When the Ba-In-Pb compound Ba₂InPb in Amm2 is calculated with r2SCAN+rVV10, the heat of formation is -0.7 eV per atom.
When tetragonal TlSe in I4/mcm is calculated with HSEsol, the heat of formation is -0.3 eV per atom. As measured, it has a formation enthalpy of -61 kJ/mol (α, 298.15 K, electrochemical cell).
We ran r2SCAN+rVV10 on Sr2ZnSbP in P-6m2 and found that its heat of formation is -0.8 eV per atom.
We ran DFT-r2SCAN on PrPdGeSi in Cmcm and found that its heat of formation is -0.8 eV per atom.
When NiAs-type MnSb is calculated with DFT-r2SCAN, the heat of formation is -0.2 eV per atom. In experiments on MnSb (P63/mmc), the formation enthalpy is -27.2 kJ/mol (hexagonal, 298 K).
When Cs2 O3 Te1 in P321 is calculated with DFT-HSE06, the heat of formation is -1.5 eV per atom.
When In₂AlAs₃ (indium aluminum arsenide) in I-4m2 is calculated with r2SCAN+rVV10, the heat of formation is -0.4 eV per atom.
When Ca₂UO₅ (calcium uranium oxide) in P2₁/c is calculated with DFT-r2SCAN, the heat of formation is -3.4 eV per atom.
We ran optB86b-vdW on Ca₃SnSe₄ (calcium tin selenide) in P4/mmm and found that its heat of formation is -1.7 eV per atom.
When MnSnF6 in R-3 is calculated with DFT-r2SCAN, the heat of formation is -2.8 eV per atom.
We ran DFT-r2SCAN on Hf3BN2 in Cmcm and found that its heat of formation is -1.6 eV per atom.
We ran rev-vdW-DF2 on MgZn₂N₂ (magnesium zinc nitride) in P-3m1 and found that its heat of formation is -0.3 eV per atom.
We ran DFT-r2SCAN on Au3In2Ga in Cmcm and found that its heat of formation is -0.2 eV per atom.
We ran DFT-r2SCAN on the Hf-Zr-Mo compound HfZrMo₄ in F-43m and found that its heat of formation is -0.2 eV per atom.
When K₆Pb₂O₅ (potassium lead oxide) in P-1 is calculated with DFT-r2SCAN, the heat of formation is -1.4 eV per atom.
We ran DFT-r2SCAN on the Pa-Pd-Sn compound Pa₂Pd₂Sn in Cmmm and found that its heat of formation is -0.6 eV per atom.